Computed values

1. RuFeSrO₆ in #149: r2SCAN+U one-dimensional r.m.s. amplitude of vibration of strontium atoms at 298 K 0.090 angstrom, one-dimensional r.m.s. amplitude of vibration of iron atoms at 298 K 0.070 angstrom, one-dimensional r.m.s. amplitude of vibration of ruthenium atoms at 298 K 0.069 angstrom, one-dimensional r.m.s. amplitude of vibration of oxygen atoms at 298 K 0.091 angstrom
2. Bi3(TeO6)(BO3) in P63: r²SCAN one-dimensional r.m.s. amplitude of vibration of bismuth atoms at 298 K 0.083 angstrom, one-dimensional r.m.s. amplitude of vibration of boron atoms at 298 K 0.083 angstrom, one-dimensional r.m.s. amplitude of vibration of tellurium atoms at 298 K 0.071 angstrom, one-dimensional r.m.s. amplitude of vibration of oxygen atoms at 298 K 0.099 angstrom
3. ZrMnSr₂S₅ in #36: r²SCAN one-dimensional r.m.s. amplitude of vibration of strontium atoms at 298 K 0.113 angstrom, one-dimensional r.m.s. amplitude of vibration of manganese atoms at 298 K 0.116 angstrom, one-dimensional r.m.s. amplitude of vibration of zirconium atoms at 298 K 0.097 angstrom, one-dimensional r.m.s. amplitude of vibration of sulfur atoms at 298 K 0.098 angstrom
4. In₄CdAs₄S in #160: r2SCAN+rVV10 one-dimensional r.m.s. amplitude of vibration of cadmium atoms at 298 K 0.133 angstrom, one-dimensional r.m.s. amplitude of vibration of indium atoms at 298 K 0.119 angstrom, one-dimensional r.m.s. amplitude of vibration of arsenic atoms at 298 K 0.112 angstrom, one-dimensional r.m.s. amplitude of vibration of sulfur atoms at 298 K 0.115 angstrom
5. NH₄BAsO₄F in #9: r2SCAN+rVV10 one-dimensional r.m.s. amplitude of vibration of nitrogen atoms at 298 K 0.120 angstrom, one-dimensional r.m.s. amplitude of vibration of hydrogen atoms at 298 K 0.186 angstrom, one-dimensional r.m.s. amplitude of vibration of boron atoms at 298 K 0.090 angstrom, one-dimensional r.m.s. amplitude of vibration of arsenic atoms at 298 K 0.082 angstrom, one-dimensional r.m.s. amplitude of vibration of oxygen atoms at 298 K 0.104 angstrom, one-dimensional r.m.s. amplitude of vibration of fluorine atoms at 298 K 0.124 angstrom
6. SnMn₂Sr₂O₈ in #12: r2SCAN+U one-dimensional r.m.s. amplitude of vibration of strontium atoms at 298 K 0.075 angstrom, one-dimensional r.m.s. amplitude of vibration of manganese atoms at 298 K 0.062 angstrom, one-dimensional r.m.s. amplitude of vibration of tin atoms at 298 K 0.063 angstrom, one-dimensional r.m.s. amplitude of vibration of oxygen atoms at 298 K 0.079 angstrom
7. TaInMg₂O₆ in #146: r²SCAN one-dimensional r.m.s. amplitude of vibration of magnesium atoms at 298 K 0.073 angstrom, one-dimensional r.m.s. amplitude of vibration of indium atoms at 298 K 0.062 angstrom, one-dimensional r.m.s. amplitude of vibration of tantalum atoms at 298 K 0.054 angstrom, one-dimensional r.m.s. amplitude of vibration of oxygen atoms at 298 K 0.072 angstrom
8. NiGa2Te4 in P1: r2SCAN+rVV10 one-dimensional r.m.s. amplitude of vibration of nickel atoms at 298 K 0.119 angstrom, one-dimensional r.m.s. amplitude of vibration of gallium atoms at 298 K 0.118 angstrom, one-dimensional r.m.s. amplitude of vibration of tellurium atoms at 298 K 0.114 angstrom
9. CuCdCl4·4H2O in P-1: r2SCAN+rVV10 one-dimensional r.m.s. amplitude of vibration of copper atoms at 298 K 0.138 angstrom, one-dimensional r.m.s. amplitude of vibration of cadmium atoms at 298 K 0.136 angstrom, one-dimensional r.m.s. amplitude of vibration of oxygen atoms at 298 K 0.158 angstrom, one-dimensional r.m.s. amplitude of vibration of hydrogen atoms at 298 K 0.224 angstrom, one-dimensional r.m.s. amplitude of vibration of chlorine atoms at 298 K 0.144 angstrom
10. HgAg₂SiTe₃Se in #8: r2SCAN+rVV10 one-dimensional r.m.s. amplitude of vibration of silver atoms at 298 K 0.204 angstrom, one-dimensional r.m.s. amplitude of vibration of mercury atoms at 298 K 0.193 angstrom, one-dimensional r.m.s. amplitude of vibration of silicon atoms at 298 K 0.120 angstrom, one-dimensional r.m.s. amplitude of vibration of tellurium atoms at 298 K 0.146 angstrom, one-dimensional r.m.s. amplitude of vibration of selenium atoms at 298 K 0.140 angstrom
11. SrCuSe₂O₆ in #15: r²SCAN one-dimensional r.m.s. amplitude of vibration of strontium atoms at 298 K 0.103 angstrom, one-dimensional r.m.s. amplitude of vibration of copper atoms at 298 K 0.101 angstrom, one-dimensional r.m.s. amplitude of vibration of selenium atoms at 298 K 0.098 angstrom, one-dimensional r.m.s. amplitude of vibration of oxygen atoms at 298 K 0.121 angstrom
12. Ag₂SiF₆ in #12: r²SCAN one-dimensional r.m.s. amplitude of vibration of silver atoms at 298 K 0.169 angstrom, one-dimensional r.m.s. amplitude of vibration of silicon atoms at 298 K 0.135 angstrom, one-dimensional r.m.s. amplitude of vibration of fluorine atoms at 298 K 0.190 angstrom
13. GaS2 in P-1: r2SCAN+rVV10 one-dimensional r.m.s. amplitude of vibration of gallium atoms at 298 K 0.117 angstrom, one-dimensional r.m.s. amplitude of vibration of sulfur atoms at 298 K 0.123 angstrom
14. TiC₂N₆H₁₂F₆ in #12: r2SCAN+rVV10 one-dimensional r.m.s. amplitude of vibration of titanium atoms at 298 K 0.139 angstrom, one-dimensional r.m.s. amplitude of vibration of carbon atoms at 298 K 0.150 angstrom, one-dimensional r.m.s. amplitude of vibration of nitrogen atoms at 298 K 0.176 angstrom, one-dimensional r.m.s. amplitude of vibration of hydrogen atoms at 298 K 0.213 angstrom, one-dimensional r.m.s. amplitude of vibration of fluorine atoms at 298 K 0.179 angstrom
15. beta-LiAsSe₂: r²SCAN one-dimensional r.m.s. amplitude of vibration of lithium atoms at 298 K 0.191 angstrom, one-dimensional r.m.s. amplitude of vibration of arsenic atoms at 298 K 0.118 angstrom, one-dimensional r.m.s. amplitude of vibration of selenium atoms at 298 K 0.126 angstrom
16. GaMnCa₂S₅ in #36: r²SCAN one-dimensional r.m.s. amplitude of vibration of calcium atoms at 298 K 0.111 angstrom, one-dimensional r.m.s. amplitude of vibration of manganese atoms at 298 K 0.097 angstrom, one-dimensional r.m.s. amplitude of vibration of gallium atoms at 298 K 0.096 angstrom, one-dimensional r.m.s. amplitude of vibration of sulfur atoms at 298 K 0.099 angstrom
17. GaInZnTeSe₃ in #1: r2SCAN+rVV10 one-dimensional r.m.s. amplitude of vibration of zinc atoms at 298 K 0.121 angstrom, one-dimensional r.m.s. amplitude of vibration of indium atoms at 298 K 0.112 angstrom, one-dimensional r.m.s. amplitude of vibration of gallium atoms at 298 K 0.113 angstrom, one-dimensional r.m.s. amplitude of vibration of tellurium atoms at 298 K 0.108 angstrom, one-dimensional r.m.s. amplitude of vibration of selenium atoms at 298 K 0.110 angstrom
18. Al₂SrTe₄ in #97: r2SCAN+rVV10 one-dimensional r.m.s. amplitude of vibration of strontium atoms at 298 K 0.134 angstrom, one-dimensional r.m.s. amplitude of vibration of aluminum atoms at 298 K 0.112 angstrom, one-dimensional r.m.s. amplitude of vibration of tellurium atoms at 298 K 0.114 angstrom
19. NbTaBaS₆ in #143: r2SCAN+rVV10 one-dimensional r.m.s. amplitude of vibration of barium atoms at 298 K 0.146 angstrom, one-dimensional r.m.s. amplitude of vibration of tantalum atoms at 298 K 0.124 angstrom, one-dimensional r.m.s. amplitude of vibration of niobium atoms at 298 K 0.113 angstrom, one-dimensional r.m.s. amplitude of vibration of sulfur atoms at 298 K 0.133 angstrom
20. Ag₂SrGeSe₂S₂ in #5: r²SCAN one-dimensional r.m.s. amplitude of vibration of silver atoms at 298 K 0.174 angstrom, one-dimensional r.m.s. amplitude of vibration of strontium atoms at 298 K 0.145 angstrom, one-dimensional r.m.s. amplitude of vibration of germanium atoms at 298 K 0.104 angstrom, one-dimensional r.m.s. amplitude of vibration of selenium atoms at 298 K 0.118 angstrom, one-dimensional r.m.s. amplitude of vibration of sulfur atoms at 298 K 0.124 angstrom
21. OsNa₄H₆ in #167: r²SCAN one-dimensional r.m.s. amplitude of vibration of sodium atoms at 298 K 0.154 angstrom, one-dimensional r.m.s. amplitude of vibration of osmium atoms at 298 K 0.098 angstrom, one-dimensional r.m.s. amplitude of vibration of hydrogen atoms at 298 K 0.177 angstrom
22. ordered MgGeAs₁.₅P₀.₅ in #5: r²SCAN one-dimensional r.m.s. amplitude of vibration of magnesium atoms at 298 K 0.114 angstrom, one-dimensional r.m.s. amplitude of vibration of germanium atoms at 298 K 0.092 angstrom, one-dimensional r.m.s. amplitude of vibration of arsenic atoms at 298 K 0.097 angstrom, one-dimensional r.m.s. amplitude of vibration of phosphorus atoms at 298 K 0.095 angstrom
23. GaCdSbTe in #160: r2SCAN+rVV10 one-dimensional r.m.s. amplitude of vibration of cadmium atoms at 298 K 0.152 angstrom, one-dimensional r.m.s. amplitude of vibration of gallium atoms at 298 K 0.122 angstrom, one-dimensional r.m.s. amplitude of vibration of antimony atoms at 298 K 0.115 angstrom, one-dimensional r.m.s. amplitude of vibration of tellurium atoms at 298 K 0.131 angstrom
24. Ag2SiTe3 in Cc: r2SCAN+rVV10 one-dimensional r.m.s. amplitude of vibration of silver atoms at 298 K 0.207 angstrom, one-dimensional r.m.s. amplitude of vibration of silicon atoms at 298 K 0.121 angstrom, one-dimensional r.m.s. amplitude of vibration of tellurium atoms at 298 K 0.148 angstrom